Computed values

crystal & system & functional & remark & ΔG(lower → upper point) at T = 25 °C using the barrier-determining pair from ωB97M-V [kJ/mol] \\
\hline
Si–Ge bond oxidation in SiH(GeH$_{3}$)$_{2}$-GeH$_{3}$ (SiGe model cluster) by aqueous ClO⁻ & 1 M etchant, +3 explicit H2O, multi-step oxidation & B3LYP-D4/C-PCM & this method missed its lab check; only the oxidant's O transfer was searched, and its Cl transfer may be much faster; ωB97M-V's barriers for Ge and SiGe are far above those from measured etch rates & 59.7 \\